DFT results

DD-PBE0 on HSE06 geometries predicts that Ir at the Al position in wurtzite aluminum nitride (space group P6_3mc, hexagonal) (charge 0, spin 1, about C3v symmetry, nucleus: N with 3 Al at 1.90 Å and 1 Ir at 2.06 Å, 2.06 Å from the atom with the most spin) has an a_iso(¹⁴N) of -0.61 MHz, a ¹⁴N anisotropic hyperfine constant b (A∥ = a + 2b) of -0.81 MHz, a ¹⁴N nuclear quadrupole coupling constant of 3.18 MHz and an integrated spin magnetization in the atom's Voronoi volume of 0.030 electrons.